We ran HSE06-D3(BJ) on r²SCAN+rVV10 geometries on one C atom on free-standing monolayer h-BN with a vacancy cluster of one N and its three nearest neighbours (remark: barely checked against measurements) and found that its E_b (most stable site, vs. free atom, positive when bound) is 10.27 eV and its energy of the deepest site relative to adsorption on the pristine sheet is -9.26 eV.

We ran transition-state theory on ωB97M-V//r²SCAN+rVV10 on the reaction O-H* + AlCl3 → O-AlCl2* + HCl (first ligand exchange) on hydroxylated (001) surface of monoclinic HfO₂, bearing 7.6 bridging OH groups per square nanometre (1.06 nm² surface cell) (remark: r2SCAN+rVV10 missed its lab check on barriers) and found that its log10 k_ads→TS (k in s⁻¹) at 100 °C is -0.6, its log10 k_ads→TS (k in s⁻¹) at 200 °C is 2.2, its log10 k_ads→TS (k in s⁻¹) at 300 °C is 4.0 and its log10 k_ads→TS (k in s⁻¹) at 400 °C is 5.3.

We ran rev-vdW-DF2 on the reaction Ru(dmbd)(CO)3* → Ru(dmbd)(CO)2* + CO* on Al-terminated RuAl(100) precovered with 1.2 dmbd per nm² (1.61 nm² cell, dmbd: 2,3-dimethylbutadiene) (remark: this method missed its lab check on clean surfaces' barriers; the barrier may be far too high, as the path may not begin at the reactant's lowest pose; the saddle has no imaginary mode on a rigid slab; it binds differently on the clean surface) and found that its difference in gas-referenced transition-state energy between the covered and clean surfaces (covered − clean) is 0.18 eV.

We ran PBEsol ΔSCF on r²SCAN geometries on titanium on the germanium site in α-quartz germania (space group P3₁21) (charge 0, atom: Ge with 4 O at 1.74 to 1.76 Å, 3.2 Å from the defect) (remark: such values missed their lab check) and found that its change in germanium 2p binding energy from its perfect-crystal value is -0.14 eV.